CdFeO3 in Pnma, no. 62 by r²SCAN+U => mean atomic volume 10.6 Å3/atom